Simulation summary

1. Pb3Zn3Te4Se2 [P1]: rVV10 mean Te–neighbor distance (3 nearest neighbors) 2.826 angstrom
2. Al2TeSeAt2 [P-1]: r²SCAN+D3(BJ) mean Te–neighbor distance (3 nearest neighbors) 2.671 angstrom
3. HfZrTiTe3S3 [P1]: r²SCAN+D3(BJ) mean Te–neighbor distance (3 nearest neighbors) 2.862 angstrom
4. La2TeSeS [P2/m]: r²SCAN+D3(BJ) mean Te–neighbor distance (3 nearest neighbors) 3.094 angstrom, mean Se–neighbor distance (3 nearest neighbors) 2.868 angstrom
5. FeTaTeSe2 [Pm]: r²SCAN+D3(BJ) (remark: not the ground state) mean Te–neighbor distance (3 nearest neighbors) 2.776 angstrom, mean Se–neighbor distance (3 nearest neighbors) 2.519 angstrom